Formula & Space group & Functional & Remark & Result \\
\hline
Pb2TeI2 & R-3m & DFT-LDA & - & hole mass (harmonic mean over directions) 0.303 m_e \\
LiCuGa2Se3S & Cm & r2SCAN meta-GGA & doubtful & hole mass (harmonic mean over directions) 0.516 m_e \\
RbKAuBi & Ama2 & DFT (PBEsol) & - & hole mass (harmonic mean over directions) 1.060 m_e; shear modulus (Hill average) 6.52 GPa; Young's modulus (Hill average) 17.14 GPa; Poisson's ratio (Hill average) 0.315; longitudinal speed of sound in a polycrystal 1.995 km/s \\
RbSnP & R3m & MVS & - & hole mass (harmonic mean over directions) 0.455 m_e \\